{"formula": "amorphous In-Ga oxide (In:Ga = 3:1)", "case": "Ga atom (with a share of the trapped electrons; neighbours O at 1.85, 1.90 and 1.92 Å; nearest metal Ga at 3.06 Å; 1.7 Å from the defect) at an O vacancy (charge 0; the missing O was bonded to 2 In and 2 Ga; nearest metals Ga at 1.7 Å, In at 2.3 Å, Ga at 2.4 Å, In at 2.5 Å and Ga at 3.5 Å)", "xc": "HSE06 ΔSCF on r²SCAN geometries", "remark": "not checked against measurements; a learned potential made the glass; the structure isn't a minimum in HSE06; it may ionize in a larger cell", "Ga 2p core-level binding energy shift relative to the Ga average in the defect-free film [eV]": -1.39}
{"formula": "amorphous In-Ga-Zn-O (In:Ga:Zn = 2:3:1)", "case": "Ga atom (with a share of the trapped electrons; neighbours O at 1.86, 1.87 and 1.97 Å; nearest metal Ga at 2.39 Å; 2.34 Å from the defect) at interstitial H (charge -1; as a hydroxyl; nearest metals Ga at 2.3 Å, Zn at 2.5 Å, In at 2.6 Å, Ga at 3.1 Å and In at 3.1 Å)", "xc": "r²SCAN ΔSCF", "remark": "not checked against measurements; a learned potential made the glass; metals trap two of the electrons, and in HSE06 such forms are almost never as stable as charge +1; includes a lasting rearrangement of the glass; without the cell's charged background, about 0.2 eV higher per unit of positive charge", "Ga 2p core-level binding energy shift relative to the Ga average in the defect-free film [eV]": -0.42}
{"formula": "amorphous In-Ga oxide (In:Ga = 1:1)", "case": "Ga atom (neighbours O at 1.89, 1.90, 1.92 and 1.92 Å; H at 1.74 Å; nearest metal In at 2.97 Å; 1.74 Å from the defect) at interstitial H (charge -1; as H on metal; nearest metals Ga at 1.7 Å, In at 1.9 Å, Ga at 2.9 Å, Ga at 3.0 Å and In at 3.5 Å)", "xc": "LAK ΔSCF on r²SCAN geometries", "remark": "not checked against measurements; a learned potential made the glass; usually not the lowest form at this charge; without the cell's charged background, about 0.2 eV higher per unit of positive charge", "Ga 2p core-level binding energy shift relative to the Ga average in the defect-free film [eV]": -0.66}
{"formula": "Ga-Zn-O in the amorphous phase (Ga:Zn at. ratio 2:1)", "case": "Ga atom (neighbours O at 1.86, 1.90, 1.95 and 2.27 Å; H at 1.55 Å; nearest metal Ga at 2.86 Å; 1.55 Å from the defect) at an O vacancy holding one H (charge +1; as H on metal; the missing O was bonded to 2 Ga and 1 Zn; nearest metals Ga at 1.7 Å, Zn at 3.0 Å, Ga at 3.0 Å, Ga at 3.2 Å and Ga at 3.5 Å)", "xc": "r²SCAN ΔSCF", "remark": "not checked against measurements; a learned potential made the glass; includes a lasting rearrangement of the glass; without the cell's charged background, about 0.2 eV higher per unit of positive charge", "Ga 2p core-level binding energy shift relative to the Ga average in the defect-free film [eV]": -0.21}
{"formula": "Ga-Zn-O in the amorphous phase (Ga:Zn at. ratio 1:1)", "case": "Ga atom (neighbours O at 1.83, 1.85, 1.86 and 1.98 Å; nearest metal Zn at 3.01 Å; 3.7 Å from the defect) at interstitial H (charge +1; as a hydroxyl; nearest metals Ga at 2.4 Å, Zn at 2.4 Å, Ga at 3.0 Å, Zn at 3.1 Å and Zn at 3.5 Å)", "xc": "LAK ΔSCF on r²SCAN geometries", "remark": "not checked against measurements; a learned potential made the glass; without the cell's charged background, about 0.2 eV higher per unit of positive charge", "Ga 2p core-level binding energy shift relative to the Ga average in the defect-free film [eV]": 0.29}
{"formula": "amorphous HfO2/amorphous InGaZn4O7 heterostructure", "case": "Ga atom (bonded to 3 O at 1.85 to 1.88 Å and 1 N at 1.96 Å; bonded to the added N; 0.3 Å into the amorphous InGaZn4O7 from the interface) at an O vacancy with added N (charge +2; spin moment 1 μB; 0.6 Å into the amorphous HfO2 from the interface) in a stack", "xc": "HSE06 ΔSCF", "remark": "atoms' shifts narrowly missed their lab check; one small model of the interface; the mean of any spin-split line; includes a wider rearrangement of the stack", "Ga 2p core-level shift (CLS) referenced to the same atom in the defect-free cell [eV]": 0.30}
{"formula": "In-Ga-O in the amorphous phase (In:Ga at. ratio 1:2)", "case": "Ga atom (with a share of the trapped electrons; neighbours O at 1.88, 1.88 and 1.89 Å; nearest metal In at 2.61 Å; 3.06 Å from the defect) at interstitial H (charge -1; as a hydroxyl; nearest metals Ga at 2.3 Å, In at 2.5 Å, In at 2.5 Å, In at 2.8 Å and Ga at 3.1 Å)", "xc": "LAK ΔSCF on r²SCAN geometries", "remark": "not checked against measurements; a learned potential made the glass; metals trap two of the electrons, and in HSE06 such forms are almost never as stable as charge +1; includes a lasting rearrangement of the glass; without the cell's charged background, about 0.2 eV higher per unit of positive charge", "Ga 2p core-level binding energy shift relative to the Ga average in the defect-free film [eV]": -0.59}
{"formula": "GaN capped with SiO2 on its polar surfaces", "case": "Ga atom (bonded to 3 N at 1.93 to 1.94 Å; 1.9 Å from the defect's centre; 3.4 Å into the GaN from the interface at the Ga face (0001) of GaN) at an N vacancy (charge +1; 3.9 Å into the GaN from the interface at the Ga face (0001) of GaN) in a stack", "xc": "r²SCAN ΔSCF on HSE06 geometries", "remark": "atoms' shifts narrowly missed their lab check; one small model of the interface", "Ga 2p XPS peak shift towards higher binding energy from the mean peak position inside defect-free GaN [eV]": 0.42}